formula & space group & system & method & remark & result \\
\hline
amorphous InZnO_x (In/Zn = 1/2) & - & O atom (neighbours Zn at 2.02 Å (which has 5 O), Zn at 2.06 Å (4 O), In at 2.38 Å (6 O), In at 2.41 Å (6 O), In at 2.42 Å (6 O)), defect-free, melt-quenched sample 4 & HSE06 ΔSCF on r2SCAN geometries & not checked against measurements; a learned potential made the glass & core-level O 1s binding-energy shift (relative to its element's mean in the defect-free film) 0.00 eV \\
non-crystalline In–Ga–Zn oxide with [In]:[Ga]:[Zn] = 1:3:2 & - & O atom (neighbours Zn at 1.99 Å (which has 4 O), Zn at 2.03 Å (4 O), In at 2.11 Å (5 O), In at 2.12 Å (5 O); 2.42 Å from the defect) at interstitial H (charge -1; as H on metal; nearest metals Zn at 1.8 Å, In at 2.0 Å, Zn at 2.6 Å, Ga at 2.8 Å and Ga at 2.9 Å) & HSE06 ΔSCF on r2SCAN geometries & not checked against measurements; a learned potential made the glass; usually not the lowest form at this charge; without the cell's charged background, about 0.2 eV higher per unit of positive charge & core-level O 1s binding-energy shift (relative to its element's mean in the defect-free film) -0.86 eV \\
SiO$_2$/GaN system (polar GaN orientations) & - & O atom (bonded to 2 Si at 1.72 to 1.80 Å and 1 Ga at 1.96 Å; 0.8 Å from the defect's centre; 1.4 Å into the amorphous SiO2 from the interface at the N face (000-1) of GaN) at an O vacancy (charge +2; 1.7 Å into the amorphous SiO2 from the interface at the N face (000-1) of GaN) in a stack & r2SCAN ΔSCF on HSE06 geometries & atoms' shifts narrowly missed their lab check; one small model of the interface; atoms move off their sites & core-level O 1s binding-energy shift (relative to the same atom without the defect) 3.77 eV \\
monoclinic hafnia & - & $\mathrm{N_{i}}$–$\mathrm{Ti_{Hf}}$ center, charge +1, atom: O with 1 N at 1.44 Å, 2 Hf at 2.15 to 2.39 Å and 1 Ti at 2.17 Å, 1.4 Å from the defect & r2SCAN ΔSCF & such values missed their lab check & core-level O 1s binding-energy shift (relative to the same site in the perfect crystal) 2.35 eV; core-level O 1s binding-energy shift (relative to the mean over O's sites in the perfect crystal) 2.11 eV; initial-state part of the O 1s shift (relative to the same site in the perfect crystal) 2.48 eV; final-state (screening) part of the O 1s shift (relative to the same site in the perfect crystal) -0.13 eV \\
HZO & Pc & $\mathrm{W_{Hf}}$–$\mathrm{N_{O}}$ center, polar orthorhombic phase, Hf and Zr in alternate (001) planes, charge +3, on the O site with 2 Hf at 2.04 to 2.13 Å and 1 Zr at 2.17 Å, atom: O with 1 N at 1.47 Å, 1 Hf at 2.20 Å, 1 W at 2.22 Å and 1 Zr at 2.41 Å, 1.5 Å from the defect & HSE06 ΔSCF on r2SCAN geometries & such values missed their lab check & core-level O 1s binding-energy shift (relative to the same site in the perfect crystal) 3.13 eV; core-level O 1s binding-energy shift (relative to the mean over O's sites in the perfect crystal) 2.89 eV \\
amorphous HfO2 on amorphous Al2O3 & - & O atom (bonded to 1 H at 1.01 Å, 1 Al at 1.88 Å and 2 Hf at 2.33 to 2.47 Å; bonded to the added H; 1.1 Å into the amorphous HfO2 from the interface) at interstitial H (charge +1; 0.7 Å into the amorphous HfO2 from the interface) in a stack & r2SCAN ΔSCF on HSE06 geometries & atoms' shifts narrowly missed their lab check; one small model of the interface; includes a wider rearrangement of the stack & core-level O 1s binding-energy shift (relative to the same atom without the defect) 1.56 eV \\
amorphous HfO$_2$ on single-layer WS$_2$ & - & O atom (bonded to 2 Hf at 1.94 to 1.99 Å with an angle of 107°; 2.5 Å from the defect's centre; 1.1 Å into the amorphous HfO2 from the interface) at an O vacancy (charge 0; 3.2 Å into the amorphous HfO2 from the interface) in a stack & HSE06 ΔSCF on HSE06+D3(BJ) geometries & atoms' shifts narrowly missed their lab check; one small model of the interface & core-level O 1s binding-energy shift (relative to the mean line inside the amorphous HfO2 without the defect) -1.06 eV \\
amorphous Al2O3 on β-Ga2O3(-201) & - & O atom (bonded to 3 Al at 1.75 to 1.99 Å; 2.7 Å from the defect's centre; 1.3 Å into the amorphous Al2O3 from the interface) at an O vacancy with added H (charge +1; 0.9 Å into the amorphous Al2O3 from the interface) in a stack & HSE06 ΔSCF & atoms' shifts narrowly missed their lab check; one small model of the interface; the glass has partly ordered; includes this model's interface dipole & core-level O 1s binding-energy shift (relative to the mean line inside the β-Ga2O3 without the defect) 0.63 eV \\
amorphous SiO2 with 2.1 OSiMe3 and 2.1 OH per nm² & - & O atom (in C5H10O2; bonded to H and C; donating an H bond to O) of reacted tBuCOOH (turned into C6H13O2 (with CH3 from the slab, on Si)), coverage 0.69 per nm² & PBEsol ΔSCF on r2SCAN+rVV10 geometries & not checked against measurements; one small patch, and a learned potential made the glass; the surface is metastable, as it has a lower form; other products may be lower & core-level O 1s binding-energy shift (relative to O bonded to H and C in gaseous tBuCOOH) -2.74 eV \\
non-crystalline In–Ga–Zn oxide with [In]:[Ga]:[Zn] = 10:1:1 & - & O atom (of a hydroxyl; neighbours Ga at 1.94 Å (which has 5 O), In at 2.31 Å (4 O), In at 2.52 Å (6 O); H at 0.992 Å; 0.99 Å from the defect) at interstitial H (charge -1; as a hydroxyl; nearest metals Ga at 2.5 Å, In at 2.7 Å, In at 2.9 Å, In at 2.9 Å and In at 2.9 Å) & HSE06 ΔSCF on r2SCAN geometries & a learned potential made the glass; metals trap two of the electrons, and in HSE06 such forms are almost never as stable as charge +1; without the cell's charged background, about 0.2 eV higher per unit of positive charge & core-level O 1s binding-energy shift (relative to its element's mean in the defect-free film) 0.62 eV \\
monoclinic zirconium dioxide & - & $\mathrm{Hf_{Zr}}$–$\mathrm{Cl_{O}}$ center, charge +1, on the O site with 3 Zr at 2.05 to 2.16 Å, atom: O with 1 Hf at 2.03 Å and 3 Zr at 2.16 to 2.29 Å, 2.0 Å from the defect & HSE06 ΔSCF on r2SCAN geometries & such values missed their lab check & core-level O 1s binding-energy shift (relative to the same site in the perfect crystal) 0.62 eV; core-level O 1s binding-energy shift (relative to the mean over O's sites in the perfect crystal) 0.87 eV \\
bare Ir(111) slab & - & O atom (in Cl2MoO; bonded to Mo, and to Ir of the surface) of the adsorbed product of the step MoO2Cl2 → MoOCl2* + O*, adsorbate coverage of 0.98 per nm² & r2SCAN ΔSCF on r2SCAN+rVV10 geometries & not checked against measurements; the product may have lower forms & core-level O 1s binding-energy shift (relative to O bonded to Mo in gaseous MoO2Cl2, after adding the adsorbate-free surface's work function) -2.52 eV; initial-state part of the O 1s shift (relative to O bonded to Mo in gaseous MoO2Cl2, after adding the adsorbate-free surface's work function) 0.64 eV; final-state (screening) part of the O 1s shift (relative to O bonded to Mo in gaseous MoO2Cl2, after adding the adsorbate-free surface's work function) -3.16 eV \\
bare Co(0001) slab & - & O atom (in CO; bonded to C) of reacted COS (split into CO (on Co) and S (on Co)), adsorbate coverage of 1.19 per nm² & PBEsol ΔSCF on r2SCAN+rVV10 geometries & not checked against measurements; other products may be lower & core-level O 1s binding-energy shift (relative to O bonded to C in gaseous COS, after adding the adsorbate-free surface's work function) -4.53 eV \\
amorphous ZrO2 on amorphous Al2O3 & - & O atom (bonded to 3 Zr at 2.07 to 2.19 Å; 1.6 Å from the defect's centre; 2.6 Å into the amorphous ZrO2 from the interface) at an O vacancy (charge +2; 4.1 Å into the amorphous ZrO2 from the interface) in a stack & PBEsol ΔSCF on HSE06 geometries & atoms' shifts narrowly missed their lab check; one small model of the interface; includes a wider rearrangement of the stack & core-level O 1s binding-energy shift (relative to the mean line inside the amorphous ZrO2 without the defect) 0.57 eV; initial-state part of the O 1s shift (relative to the mean line inside the amorphous ZrO2 without the defect) 0.53 eV; final-state (screening) part of the O 1s shift (relative to the mean line inside the amorphous ZrO2 without the defect) 0.04 eV \\
Al$_2$O$_3$ on SiO$_2$ (both amorphous) & - & O atom (bonded to 3 Al at 1.83 to 1.86 Å; 2.4 Å from the defect's centre; 4.7 Å into the amorphous Al2O3 from the interface) at an O vacancy (charge 0; 3.7 Å into the amorphous Al2O3 from the interface) in a stack & PBEsol ΔSCF on HSE06 geometries & atoms' shifts narrowly missed their lab check; one small model of the interface & core-level O 1s binding-energy shift (relative to the mean line inside the amorphous Al2O3 without the defect) -0.27 eV; initial-state part of the O 1s shift (relative to the mean line inside the amorphous Al2O3 without the defect) 0.07 eV; final-state (screening) part of the O 1s shift (relative to the mean line inside the amorphous Al2O3 without the defect) -0.34 eV \\
non-crystalline In–Ga–Zn oxide with [In]:[Ga]:[Zn] = 1:2:1 & - & O atom (neighbours Ga at 1.85 Å (which has 4 O), Ga at 1.95 Å (4 O), Ga at 1.97 Å (4 O); 2.09 Å from the defect) at an O vacancy (charge +2; the missing O was bonded to 2 Ga and 1 Zn; nearest metals Ga at 1.9 Å, Zn at 2.3 Å, Ga at 2.6 Å, Zn at 3.2 Å and Zn at 3.2 Å) & LAK ΔSCF on r2SCAN geometries & not checked against measurements; a learned potential made the glass; without the cell's charged background, about 0.2 eV higher per unit of positive charge & core-level O 1s binding-energy shift (relative to its element's mean in the defect-free film) 1.03 eV \\
amorphous In-Zn oxide (In:Zn = 1:5) & - & O atom (neighbours Zn at 1.95 Å (which has 4 O), Zn at 1.95 Å (4 O), Zn at 2.03 Å (5 O), Zn at 2.29 Å (4 O); 3.33 Å from the defect) at an O vacancy holding one H (charge +1; as H on metal; the missing O was bonded to 1 In and 3 Zn; nearest metals Zn at 2.1 Å, Zn at 2.2 Å, Zn at 2.4 Å, In at 2.4 Å and Zn at 3.1 Å) & HSE06 ΔSCF on r2SCAN geometries & not checked against measurements; a learned potential made the glass; without the cell's charged background, about 0.2 eV higher per unit of positive charge & core-level O 1s binding-energy shift (relative to its element's mean in the defect-free film) 0.05 eV \\
β-Ga2O3 & C2/m & Zr on Ga's site next to a vacancy of Ga, charge -2, on the Ga site with 4 O at 1.84 to 1.87 Å, atom: O with 3 Ga at 1.89 to 1.94 Å, 2.0 Å from the defect & PBEsol ΔSCF on r2SCAN geometries & such values missed their lab check & core-level O 1s binding-energy shift (relative to the same site in the perfect crystal) -1.81 eV; core-level O 1s binding-energy shift (relative to the mean over O's sites in the perfect crystal) -1.70 eV \\
non-crystalline In–Ga–Zn oxide with [In]:[Ga]:[Zn] = 3:2:1 & - & O atom (of a hydroxyl; neighbours Ga at 1.99 Å (which has 5 O), In at 2.25 Å (6 O), In at 2.28 Å (6 O); H at 1.008 Å; 1.01 Å from the defect) at interstitial H (charge +1; as a hydroxyl; nearest metals In at 2.6 Å, In at 2.6 Å, Ga at 2.6 Å, Ga at 2.7 Å and In at 3.0 Å) & HSE06 ΔSCF on r2SCAN geometries & a learned potential made the glass; without the cell's charged background, about 0.2 eV higher per unit of positive charge & core-level O 1s binding-energy shift (relative to its element's mean in the defect-free film) 1.38 eV \\
amorphous Ga-Zn oxide (Ga:Zn = 1:1) & - & O atom (neighbours Ga at 1.81 Å (which has 4 O), Zn at 1.91 Å (4 O), Zn at 1.96 Å (4 O); 2.28 Å from the defect) at an O vacancy (charge +2; the missing O was bonded to 2 Ga and 1 Zn; nearest metals Ga at 2.0 Å, Ga at 2.1 Å, Zn at 2.1 Å, Ga at 2.2 Å and Ga at 3.2 Å) & HSE06 ΔSCF on r2SCAN geometries & not checked against measurements; a learned potential made the glass; includes a lasting rearrangement of the glass; without the cell's charged background, about 0.2 eV higher per unit of positive charge & core-level O 1s binding-energy shift (relative to its element's mean in the defect-free film) -0.38 eV \\
amorphous GaZnO_x (Ga/Zn = 2/1) & - & O atom (neighbours Ga at 1.84 Å (which has 4 O), Ga at 1.85 Å (4 O), Ga at 2.10 Å (4 O); 2.41 Å from the defect) at interstitial H (charge -1; as H on metal; nearest metals Ga at 1.6 Å, Zn at 1.8 Å, Ga at 2.9 Å, Ga at 3.2 Å and Zn at 3.2 Å) & LAK ΔSCF on r2SCAN geometries & not checked against measurements; a learned potential made the glass; usually not the lowest form at this charge; without the cell's charged background, about 0.2 eV higher per unit of positive charge & core-level O 1s binding-energy shift (relative to its element's mean in the defect-free film) -0.24 eV \\
orthorhombic Hf$_{0.5}$Zr$_{0.5}$O$_2$(100) film on an amorphous SiO$_2$ substrate & - & O atom (bonded to 1 Si at 1.60 Å and 1 Hf at 2.05 Å with an angle of 99°; 4.5 Å from the defect's centre; 0.9 Å into the amorphous SiO2 from the interface) at an O vacancy (charge -2; 0.4 Å into the orthorhombic Hf0.5Zr0.5O2 from the interface) in a stack & PBEsol ΔSCF on HSE06 geometries & atoms' shifts narrowly missed their lab check; one small model of the interface; the alloy is an ordered stand-in & core-level O 1s binding-energy shift (relative to the same atom without the defect) -0.52 eV; initial-state part of the O 1s shift (relative to the same atom without the defect) -0.54 eV; final-state (screening) part of the O 1s shift (relative to the same atom without the defect) 0.02 eV \\
amorphous InZnO_x (In/Zn = 5/1) & - & O atom (neighbours In at 2.12 Å (which has 5 O), In at 2.13 Å (5 O), Zn at 2.21 Å (5 O), In at 2.36 Å (6 O); 2.03 Å from the defect) at an O vacancy holding one H (charge +1; as H on metal; the missing O was bonded to 4 In; nearest metals In at 2.0 Å, In at 2.3 Å, In at 2.5 Å, In at 2.9 Å and Zn at 3.4 Å) & r2SCAN ΔSCF & not checked against measurements; a learned potential made the glass; without the cell's charged background, about 0.2 eV higher per unit of positive charge & core-level O 1s binding-energy shift (relative to its element's mean in the defect-free film) -0.15 eV \\
SiO$_2$ on InGaZnO$_4$ (both amorphous) & - & O atom (bonded to 1 O at 1.45 Å and 2 Zn at 1.99 to 2.04 Å; bonded to the added O; 2.5 Å into the amorphous InGaZnO4 from the interface) at interstitial O (charge 0; 1.7 Å into the amorphous InGaZnO4 from the interface) in a stack & PBEsol ΔSCF on HSE06 geometries & atoms' shifts narrowly missed their lab check; one small model of the interface; a final state kept from drawing electrons into an empty level & core-level O 1s binding-energy shift (relative to the mean line inside the amorphous InGaZnO4 without the defect) 1.64 eV; initial-state part of the O 1s shift (relative to the mean line inside the amorphous InGaZnO4 without the defect) 1.08 eV; final-state (screening) part of the O 1s shift (relative to the mean line inside the amorphous InGaZnO4 without the defect) 0.56 eV \\
amorphous GaZnO_x (Ga/Zn = 1/2) & - & O atom (neighbours Zn at 1.88 Å (which has 4 O), Zn at 1.98 Å (2 O), Zn at 2.01 Å (4 O), Zn at 2.12 Å (4 O); 3.12 Å from the defect) at an O vacancy with one H 2.6 Å away (charge -1; as H on metal; the missing O was bonded to 4 Zn; the metals nearest to the vacant site are Zn at 1.5 Å, Zn at 1.6 Å, Zn at 1.8 Å, Zn at 2.1 Å and Zn at 3.5 Å) & LAK ΔSCF on r2SCAN geometries & not checked against measurements; a learned potential made the glass; metals trap two of the electrons, and in HSE06 such forms are almost never as stable as charge +1; without the cell's charged background, about 0.2 eV higher per unit of positive charge & core-level O 1s binding-energy shift (relative to its element's mean in the defect-free film) 0.11 eV \\
amorphous InZnO_x (In/Zn = 1/1) & - & O atom (of a hydroxyl; neighbours Zn at 2.07 Å (which has 4 O), Zn at 2.07 Å (4 O), Zn at 2.07 Å (4 O); H at 0.987 Å; 0.99 Å from the defect) at interstitial H (charge +1; as a hydroxyl; nearest metals Zn at 2.3 Å, Zn at 2.3 Å, Zn at 2.6 Å, Zn at 2.9 Å and In at 3.0 Å) & LAK ΔSCF on r2SCAN geometries & a learned potential made the glass; without the cell's charged background, about 0.2 eV higher per unit of positive charge & core-level O 1s binding-energy shift (relative to its element's mean in the defect-free film) 1.66 eV \\
monoclinic HfO$_2$(001) slab supported on non-crystalline SiO$_2$ & - & O atom (bonded to 1 Si at 1.59 Å and 1 Hf at 1.96 Å with an angle of 154°; 3.2 Å from the defect's centre; 1.5 Å into the amorphous SiO2 from the interface) at an O vacancy with added 2 H (charge 0; 1.2 Å into the monoclinic HfO2 from the interface) in a stack & HSE06 ΔSCF & atoms' shifts narrowly missed their lab check; one small model of the interface & core-level O 1s binding-energy shift (relative to the same atom without the defect) 0.11 eV \\
amorphous HfO$_2$ on single-layer WSe$_2$ & - & O atom (bonded to 3 Hf at 2.00 to 2.20 Å; 1.1 Å from the defect's centre; 3.4 Å into the amorphous HfO2 from the interface) at an O vacancy (charge +2; 4.2 Å into the amorphous HfO2 from the interface) in a stack & HSE06 ΔSCF on HSE06+D3(BJ) geometries & atoms' shifts narrowly missed their lab check; one small model of the interface; atoms move off their sites & core-level O 1s binding-energy shift (relative to the mean line inside the amorphous HfO2 without the defect) 0.27 eV \\
c-indium(III) oxide & - & $\mathrm{W_{In}}$–$\mathrm{Mg_{In}}$ center, charge +2, on the In site with 6 O at 2.18 Å and the In site with 6 O at 2.13 to 2.23 Å, atom: O with 1 W at 1.85 Å and 2 In at 2.29 to 2.42 Å, 1.9 Å from the defect & PBEsol ΔSCF on r2SCAN geometries & such values missed their lab check & core-level O 1s binding-energy shift (relative to the perfect crystal) 1.45 eV \\
Al$_2$O$_3$/In$_{0.5}$Ga$_{0.5}$As(001) stack (cation-terminated substrate) & - & O atom (bonded to 2 Al at 1.74 Å and 1 In at 2.17 Å; 3.9 Å from the defect's centre; 1.3 Å into the amorphous Al2O3 from the interface) at a Ga dangling bond (backed by two As and one O) with added Cl (charge 0; 0.1 Å into the In0.5Ga0.5As from the interface) in a stack & PBEsol ΔSCF on HSE06 geometries & atoms' shifts narrowly missed their lab check; one small model of the interface; the alloy is an ordered stand-in & core-level O 1s binding-energy shift (relative to the same atom without the defect) -0.15 eV; initial-state part of the O 1s shift (relative to the same atom without the defect) -0.19 eV; final-state (screening) part of the O 1s shift (relative to the same atom without the defect) 0.04 eV \\
hydroxylated α-Al$_2$O$_3$(0001) (15.3 bridging OH/nm²) & - & O atom (in C3H7AlO; bonded to C and Al) of the adsorbed product of the step O-H* + O-AlMe(OiPr)* → (O)2Al(OiPr)* + CH4 (earlier: AlMe2(OiPr) monomer binds at O-H and loses Me as CH4), adsorbate coverage of 0.73 per nm² & PBEsol ΔSCF on r2SCAN+rVV10 geometries & not checked against measurements; the product may have lower forms & core-level O 1s binding-energy shift (relative to O bonded to C and Al in gaseous AlMe2(OiPr)) -2.02 eV \\
non-crystalline In–Ga–Zn oxide with [In]:[Ga]:[Zn] = 4:2:3 & - & O atom (neighbours Ga at 1.90 Å (which has 4 O), Zn at 2.06 Å (4 O), In at 2.10 Å (4 O), In at 2.29 Å (5 O); 2.2 Å from the defect) at an O vacancy (charge +2; the missing O was bonded to 2 In, 1 Ga and 1 Zn; nearest metals In at 2.1 Å, Zn at 2.3 Å, Ga at 2.5 Å, In at 2.7 Å and In at 3.4 Å) & r2SCAN ΔSCF & not checked against measurements; a learned potential made the glass; without the cell's charged background, about 0.2 eV higher per unit of positive charge & core-level O 1s binding-energy shift (relative to its element's mean in the defect-free film) 0.83 eV \\